{"compound": "low-density amorphous structure of InGaZnO₄ at 5.53 grams per cubic centimetre", "system": "In atom (neighbours O at 2.06, 2.07, 2.12, 2.22, 2.37 and 2.42 Å; nearest metal Zn at 2.96 Å; 4.57 Å from the defect) at an O vacancy (charge +1; the missing O was bonded to 3 In and 1 Ga; nearest metals In at 1.7 Å, Ga at 2.0 Å, In at 2.5 Å, In at 2.5 Å and Zn at 3.3 Å)", "method": "HSE06 on r2SCAN geometries", "remark": "a learned potential made the glass; this form is never the stable one in HSE06", "s contribution to the local spin moment in the PAW sphere [electrons]": 0.002, "n_p↑ − n_p↓ within the atomic PAW sphere [electrons]": 0.001, "local d spin magnetization in the PAW sphere [electrons]": 0.001}
{"compound": "monoclinic ordered Hf₀.₅Zr₀.₅O₂", "space_group": "Pc, monoclinic", "system": "V_O-V_O associate, chemically ordered alloy, most stable configuration at every charge state", "method": "DD-r2SCAN", "remark": "not checked against measurements", "charge-state +2 relaxation volume, Fermi level pinned to the valence band edge [Å3]": -2.3, "V_rel (q = +2, E_F = CBM) [Å3]": 2.0, "change in formation energy per unit tensile biaxial strain in the (001) plane for charge state +2 with the Fermi level at the valence band maximum [meV/%]": 63, "dE^f/dε under [100] uniaxial tension, charge state +2, E_F = E_V [meV/%]": 12}
{"compound": "amorphous oxide of In and Zn in the atomic ratio 1:1", "system": "Zn atom (bonded to 4 O at 1.94 to 2.08 Å), pristine, quenched model 2", "method": "r2SCAN with semicore states", "remark": "such values missed their lab check; a learned potential made the glass", "⁶⁷Zn NMR quadrupolar coupling parameter C_Q [MHz]": 22.6}
{"compound": "AlMe2(OiPr) adsorbed on bare monoclinic HfO2(-111)", "system": "coverage 0.76 per nm², intact", "method": "RPBE-D3//r2SCAN+rVV10", "remark": "not checked against measurements; counts from the monomer, though the vapour can be largely dimers", "E_ads (negative for stable adsorption) [eV]": -2.81}
{"compound": "perovskite modification of SrTiO₃", "system": "(111) film clamped to the lattice of SrVO3, space group P-1, pseudocubic axes a ≤ b ≤ c, single domain at 0 K and fixed strain", "method": "LDA", "remark": "the same calculation in r2SCAN+rVV10 missed its lab check; functionals disagree over twofold along one direction; omits the quantum motion that keeps real SrTiO3 non-polar", "lowest eigenvalue of ε(0)": 149, "middle eigenvalue of ε_static": 186, "largest principal static dielectric constant": 236}
{"compound": "the gas-phase dissociative ionization e⁻ + MoFCl → MoCl⁺ + F + 2 e⁻", "method": "B2GP-PLYP-D3(BJ)//ωB97X-D3(BJ)", "remark": "not checked against measurements", "reaction threshold energy from thermochemistry at 0 K [eV]": 13.13}
{"compound": "intermediate in the gas-phase ligand metathesis TiF₄ + Al(C₂H₅)₃ → Ti(C₂H₅)F₃ + Al(C₂H₅)₂F", "system": "singlet state, old and new bonds both present", "method": "r2SCAN-D4//ωB97X-D3(BJ)", "remark": "not checked against measurements", "H − H(separated reactants) at 298 K [kJ/mol]": -74.5}
{"compound": "isolated neutral Br–Sn atom pair", "system": "state: lowest found, energy reference: free atoms", "method": "scalar-relativistic LDA", "remark": "not checked against measurements", "interaction energy at a separation of 2.2 Å [eV]": -3.599}
{"compound": "CH₂C(C)C(C)CH₂_ads on ruthenium (101̄5)", "method": "r2SCAN+rVV10//rev-vdW-DF2", "remark": "the same calculation in rev-vdW-DF2 missed its lab check", "formation energy relative to CH₄(g) and H₂(g) [eV]": 5.31}
{"compound": "bare W(110) surface", "system": "N atom (in C2H6N; bonded to 2 C, and to 2 W of the surface; one of 2 alike) of reacted Sn(NMe2)4 (split into C4H12N2Sn (on W) and 2 × C2H6N (on W)), surface coverage 0.88 nm⁻²", "method": "r2SCAN+rVV10", "remark": "other products may be lower", "N-C bond distance [angstrom]": 1.47, "minimum N–W bond distance to the substrate [angstrom]": 2.15, "max. N-W bond length (adsorbate-substrate) [angstrom]": 2.28, "perpendicular height above the outermost heavy atom of the adsorbate-free substrate [angstrom]": 1.9}
{"compound": "hydroxylated monoclinic ZrO₂ (1̄11) surface with a bridging OH density of 4.5 nm⁻²", "system": "H2O adsorbed on a full inhibitor layer of 3-hexyne (bound by hexyne + H* → C6H11*; 3.0 per nm²), 1.33 nm² periodic slab model", "method": "transition-state theory on rev-vdW-DF2//r2SCAN+rVV10", "remark": "r2SCAN+rVV10 missed its lab check on layers' densities and losses", "Arrhenius parameter E_a of molecular desorption at 250 °C [eV]": 1.01, "base-10 logarithm of the rate constant for desorption of the intact molecule in s⁻¹ at 150 °C": 4.9, "base-10 logarithm of the rate constant for desorption of the intact molecule in s⁻¹ at 250 °C": 7.2, "base-10 logarithm of the rate constant for desorption of the intact molecule in s⁻¹ at 350 °C": 8.7, "base-10 logarithm of the rate constant for desorption of the intact molecule in s⁻¹ at 450 °C": 9.8}
{"compound": "first intermediate in the aqueous cleavage of the Si-O bond of Si-OH at a corner of the cage Si4O6, whose other corners bear H (a cluster model of SiO2) by H3PO4", "system": "3 further explicit waters, etchant at 1 mol/L, associative path; at this point: adduct", "method": "ωB97M-V/SMD//B3LYP-D4", "WBI of the Si–O bond to the leaving group": 0.72, "IAO charge on the central Si atom [e]": 1.87, "IAO partial charge of the leaving oxygen atom [e]": -0.85}
{"compound": "reaction Al(dmap)(CH3)2* → Al(dmap)(CH3)* + CH3* on Al-terminated θ-CuAl2(001)", "system": "dmap: 1-dimethylamino-2-propoxide", "method": "RPBE//rev-vdW-DF2", "barrier height from the adsorbed reactant to the transition state [eV]": 0.46, "saddle-point energy with respect to the gaseous reactant [eV]": 0.27}
{"compound": "SiO₂ (amorphous, 4.1 surface OH per nm²)", "system": "W atom (in F4W; bonded to 4 F, and to 2 O of the surface) of the adsorbed product of the step O-H* + O-WF5* → (O)2WF4* + HF (earlier: WF6 binds at O-H and loses F as HF), surface coverage 0.69 nm⁻²", "method": "r2SCAN ΔSCF on r2SCAN+rVV10 geometries", "remark": "its lab check passed, but had no case like this; one small patch, and a learned potential made the glass; the surface is metastable, as it has a lower form; its calibration, in a metal, may not carry over; the product may have lower forms; less sure, as electrons probably drifted into a level that the hole pulls down; functionals disagree widely; less sure for a transition metal in a compound", "binding energy E_b of the tungsten 4f7/2 level with respect to the vacuum level of the surface without adsorbates (calibrated to one measured line) [eV]": 43.52}
{"compound": "TaF₂Cl₂ → TaFCl₂ + F (gas phase)", "method": "r2SCAN-D4//ωB97X-D3(BJ)", "remark": "not checked against measurements; a ground state's spin is unsure", "bond dissociation energy D_0 [eV]": 5.97}
{"compound": "HI on a NiSi(010) surface terminated by both Ni and Si atoms (indexed with b < a < c)", "method": "optB88-vdW//rev-vdW-DF2", "remark": "the same calculation in rev-vdW-DF2 missed its lab check", "adsorption energy (negative values indicate binding) [eV]": -0.44}
{"compound": "orthorhombic Rh₂Si", "space_group": "Pnma, orthorhombic", "system": "0.2 atomic percent excess rhodium", "method": "PBEsol + transition-state theory with r2SCAN vibrations", "remark": "the same calculation in r2SCAN missed its lab check on diffusion in compounds; a lower path may exist", "E_a(Si, ∥ c, 300 °C) for net transport, non-tracer [eV]": 3.68, "log10 of the mass-transport (non-tracer) diffusion coefficient of Si along the c axis in cm²/s at 100 °C": -51.8, "log10 of the mass-transport (non-tracer) diffusion coefficient of Si along the c axis in cm²/s at 300 °C": -34.8, "log10 of the mass-transport (non-tracer) diffusion coefficient of Si along the c axis in cm²/s at 400 °C": -29.9}
{"compound": "Si(111):H (1 H per top Si)", "system": "etch step (*Si)GeH3 + H2O(g) → *SiH + GeH3(OH)(g) (H2O breaking the last Ge-Si back bond), lateral cell size: 1.15 nm²", "method": "r2SCAN+rVV10", "newly formed Si–H bond distance in the product state [angstrom]": 1.49}
{"compound": "β-Si3N4", "space_group": "P63/m", "system": "Ge on Si's site next to interstitial H, charge 0, spin 1/2, about Cs symmetry, nucleus: Si with 4 N at 1.71 to 1.77 Å, 2.77 Å from the atom with the most spin, mean of 2 alike", "method": "PBEsol on HSE06 geometries", "remark": "this charge is never the stable one; the isotropic part lacks core polarization", "Fermi-contact hyperfine coupling a for silicon-29 [MHz]": 0.57, "anisotropic ²⁹Si hyperfine constant b (A∥ = a + 2b) [MHz]": -1.06}
{"compound": "orthorhombic La₄C₂Cl₅", "space_group": "Immm, orthorhombic", "system": "r²SCAN geometry, a < b < c setting", "method": "HSE06", "remark": "without dispersion, so weakly bound layers or chains may lie too far apart", "v_F (Fermi-surface average) [×10⁵ m/s]": 5.29}
{"compound": "4H-SiC(0001) with an overlayer of Al₂O₃", "system": "O atom (bonded to 1 Si at 1.65 Å and 1 Al at 1.93 Å with an angle of 124°; 0.9 Å into the amorphous Al2O3 from the interface at the Si face (0001) of 4H-SiC) in a stack", "method": "r2SCAN ΔSCF on HSE06 geometries", "remark": "atoms' shifts narrowly missed their lab check; one small model of the interface", "O 1s binding energy shift relative to the average inside the amorphous Al₂O₃ [eV]": -1.47}
{"compound": "In-Ga-Zn oxide (amorphous, 4:1:1 metal atomic ratio)", "system": "H atom (of a hydroxyl; nearest O at 1.007 and 1.61 Å; its O has Ga at 1.85 Å (which has 4 O), In at 2.16 Å (4 O)) at an O vacancy holding two H (charge +2; as one H on metal and a hydroxyl; the missing O was bonded to 2 In, 1 Ga and 1 Zn; nearest metals In at 1.6 Å, Ga at 2.4 Å, In at 2.5 Å, Zn at 2.8 Å and In at 3.7 Å)", "method": "LAK on r2SCAN geometries", "remark": "such values missed their lab check, which had only other elements; a learned potential made the glass", "quadrupolar coupling C_Q(²H) [MHz]": 0.176, "asymmetry parameter η of the electric field gradient tensor": 0.14}
{"compound": "AlN etching in water (cluster Al(OH)₂(H₂O)-NHAl(OH)₂(H₂O), Al-N bond broken by 2 HF)", "system": "extra explicit H2O: 3, etchant: 1 mol/L, preassociated, pathway: metal binds incoming ligand first", "method": "PBE0-D3(BJ)/SMD//B3LYP-D4", "remark": "this method missed its lab check; no saddle was found, so a constrained structure stands in for it; includes the metal's uptake of water; the metal may hold too few waters; forms with a further bridge, which can be much lower, were left out", "TS3 free energy vs. free reactants (Al-N bond rupture, 25 °C) [kJ/mol]": -31.1}
{"compound": "ZrO₂, tetragonal, S.G. P42/nmc, 6.25% of cation sites occupied by Ce", "system": "polar-phase (111) in-plane lattice, ε_∥ = -1%, this phase in its lowest-energy epitaxial orientation, single quasirandom Zr₃₀Ce₂O₆₄ supercell", "method": "LDA", "remark": "not checked against measurements", "shortest edge length of the pseudo-cubic unit cell [angstrom]": 5.040, "length of the middle pseudocubic axis [angstrom]": 5.046, "longest edge of the pseudocubic cell [angstrom]": 5.131}